First-principles data

- hexagonal BaMn₃As₃ (P6₃/m, hexagonal): HSE06 near-Fermi-level density of states (DOS, window half-width ≈ 0.4 eV) 0.446 states/eV per atom, spin polarization ratio near the Fermi energy -14.99 %, maximum local spin moment 3.364 μB
- triclinic Sb₂SnSe₅ (P1, triclinic), neutral Sb vacancy (V_Sb) (site 1 of 2), 32-atom cell: HSE06+D3(BJ) theoretical HOMO-LUMO energy gap ΔEHL 1.049 eV, net spin magnetic moment per cell 1 μB, maximum local spin moment 0.375 μB